First-principles data

We ran r2SCAN+rVV10 on Mn at the Ti position (Mn_{Ti}) in D019 GaTi3 in P63/mmc, #194 (substituted fraction x = 1/18) (remark: doubtful: the moment doesn't fit the electron count, so bands are partly filled on this k-mesh) and found that its cell spin magnetic moment is 1.723 μ_B and its largest atomic spin magnetic moment is 3.514 μ_B. We ran PBEsol+D3 on Ag substituting for Cd (site 3 of 6) in Cd6S5Se in P3m1 (4.17% Ag) (remark: doubtful: the moment doesn't fit the electron count, so bands are partly filled on this k-mesh) and found that its cell spin magnetic moment is 0.547 μ_B and its largest atomic spin magnetic moment is 0.085 μ_B. We ran rev-vdW-DF2 on the neutral Li interstitial (Li_{i}) in VWS4 in P-6m2, #187 (cell size N_atoms = 24) and found that its cell spin magnetic moment is 0.001 μ_B and its largest atomic spin magnetic moment is 0.000 μ_B. When the neutral W vacancy (V_{W}) in ordered Mo0.5W0.5Se2 in P-6m2, #187 (cell size N_atoms = 24) is calculated with rev-vdW-DF2 (remark: doubtful: the moment doesn't fit the electron count, so bands are partly filled on this k-mesh), the cell spin magnetic moment is 0.748 μ_B and the largest atomic spin magnetic moment is 0.102 μ_B. We ran r2SCAN+rVV10 on the neutral In vacancy (V_{In}) (next to 1 In and 3 S) in ordered In0.5Ga0.5S0.5Se0.5 in P3m1, #156 (cell size N_atoms = 48) (remark: doubtful: the moment doesn't fit the electron count, so bands are partly filled on this k-mesh) and found that its cell spin magnetic moment is 0.625 μ_B and its largest atomic spin magnetic moment is 0.038 μ_B. We ran PW91 on Ti at the Al position (Ti_{Al}) (next to 4 P) in ordered AlP0.5As0.5 in P-4m2, #115 (substituted fraction x = 1/16) and found that its cell spin magnetic moment is 1 μ_B and its largest atomic spin magnetic moment is 0.660 μ_B. When the neutral Cd vacancy (V_{Cd}) (4-fold site) in Cd2PI in P3m1, #156 (cell size N_atoms = 36) is calculated with PBE+D3 (remark: doubtful: the moment doesn't fit the electron count, so bands are partly filled on this k-mesh), the cell spin magnetic moment is 1 μ_B and the largest atomic spin magnetic moment is 0.956 μ_B. When Ge at the Si position (Ge_{Si}) in gamma-Ni2SiO4 (substituted fraction x = 1/4) is calculated with PBEsol, the cell spin magnetic moment is 16 μ_B and the largest atomic spin magnetic moment is 1.550 μ_B. When N at the O position (N_{O}) in rutile SnO2 (substituted fraction x = 1/16) is calculated with PBE, the cell spin magnetic moment is 1 μ_B and the largest atomic spin magnetic moment is 0.587 μ_B. We ran PBEsol on the neutral H interstitial (H_{i}) in ordered Zr0.5Ti0.5O2 in I41/a, #88 (cell size N_atoms = 24) and found that its cell spin magnetic moment is 1 μ_B and its largest atomic spin magnetic moment is 0.355 μ_B. We ran PW91 on the neutral Cu interstitial (Cu_{i}) in Ag10SbPS8 in Cm, #8 (cell size N_atoms = 40) and found that its cell spin magnetic moment is 0.929 μ_B and its largest atomic spin magnetic moment is 0.310 μ_B. When the neutral Sn vacancy (V_{Sn}) in a sheet of SnSe2 (cell size N_atoms = 36) is calculated with PBE, the cell spin magnetic moment is 4 μ_B and the largest atomic spin magnetic moment is 0.356 μ_B.